Within DFT (PBEsol), a Sn-for-Ga substitution (5-fold site) in KGa₃ (F222) (1 in 18) is found to have a ΔE_sub of 0.5 eV.